We ran r2SCAN on SrLa4AcGa5HfO18 [P3] and found that its volume per atom is 12 A^3/atom.